DFT results

Sc3Zn4Si2 (No. 189) | DFT (LDA) (remark: doubtful: it includes the strain energy of another functional's geometry) | formation energy -0.61 eV/atom